Simulation summary

bare TiN(100), reaction [C4H11O3Si]* + Mo(CO)6 → [C4H11O3Si]Mo(CO)5* + CO at a full inhibitor layer of butyltrihydroxysilane (bound by Si(nBu)(OH)3 → SiC4H11O3* + ½ H2; 5.6 per nm²), 1.78 nm² cell, gas at 10 Pa by transition-state theory on rev-vdW-DF2//r2SCAN+rVV10 (remark: not checked against measurements; from a constrained structure, not a true saddle; with estimated vibrations) → Arrhenius activation energy of the reaction from the adsorbed state at 250 °C 6.71 eV, log10 of the first-order rate constant for reaction of the adsorbed species, in s⁻¹, at 250 °C -54.0, log10 of the reaction probability at 250 °C -69.0
a-HfO2 with a surface OH coverage of 6.7 per nm², reaction [C4H10O3Si]H* + Hf(NMe2)4 → [C4H10O3Si]Hf(NMe2)3* + HNMe2 (Hf(NMe2)4 = tetrakis(dimethylamido)hafnium) at a full inhibitor layer of butyltrihydroxysilane (bound by Si(nBu)(OH)3 + OH* → SiC4H11O3* + H2O; 4.2 per nm²), lateral cell area 1.19 nm², under 10 Pa of gas by transition-state theory on optB88-vdW//r2SCAN+rVV10 (remark: not checked against measurements; one patch of a glass that a learned potential made; the reference layer relaxed to a lower form; with estimated vibrations) → Arrhenius activation energy of the reaction from the adsorbed state at 250 °C 0.31 eV, log10 of the first-order rate constant for reaction of the adsorbed species, in s⁻¹, at 250 °C 6.4, common logarithm of the rate coefficient for the reverse process (per second) at 250 °C 6.6, log10 of the reaction probability at 250 °C -4.2
amorphous SiO2 with 4.1 OH per nm², reaction O-[C10H23Si]* + MoCl5 → O-MoCl4* + [C10H23Si]Cl at a full inhibitor layer of (dimethylamino)dimethyl(octyl)silane (bound by SiMe2(nOct)(NMe2) + H* → SiC10H23* + C2H7N; 2.8 per nm²), 1.45 nm² cell, gas at 10 Pa by transition-state theory on r2SCAN+rVV10 (remark: not checked against measurements; one patch of a glass that a learned potential made; the slab has a lower form; with estimated vibrations) → Arrhenius activation energy of the reaction from the adsorbed state at 400 °C 2.39 eV, lg(A/s⁻¹) for the forward reaction of the adsorbed reactant, T = 400 °C 12.2, log10 of the first-order rate constant for reaction of the adsorbed species, in s⁻¹, at 400 °C -5.7, common logarithm of the rate coefficient for the reverse process (per second) at 400 °C 5.5, log10 of the reaction probability at 400 °C -17.1